First-principles data

| formula | space group | method | remark | result | experiment |
|---|---|---|---|---|---|
| W2Ru3Al | P4/mmm | DFT (r2SCAN) | - | volume 14.3 Å³ per atom | - |
| CsHSe | I4mm | r²SCAN+rVV10 | - | energy of formation -0.81 eV per atom | CsHSe (Pm-3m): formation enthalpy = -36.7 kcal/mol (298 K) |
| Sc3YAl2N6 | P-3m1 | DD-RSH-CAM | - | computed smallest direct gap 2.347 eV | - |
| SrCa2Te3 | P-3m1 | DFT (r2SCAN) | without LO-TO splitting | top optical phonon 217 cm⁻¹ | - |